DFT results

formula; case; functional; remark; quadrupole coupling C_Q of ⁶⁷Zn [MHz]; field-gradient asymmetry η
non-crystalline Ga-Zn oxide of metal composition Ga:Zn = 1:5; Zn atom (bonded to 4 O at 1.87 to 2.08 Å), melt-quench model no. 4, without defects; r²SCAN; "such values missed their lab check; a learned potential made the glass"; -27.6; 0.50
amorphous Ga-Zn oxide (Ga:Zn = 1:2); Zn atom (bonded to 4 O at 1.91 to 2.03 Å), defect-free, quenched sample 7; r²SCAN; "such values missed their lab check; a learned potential made the glass; the sign means little, as η is near 1"; 20.8; 0.91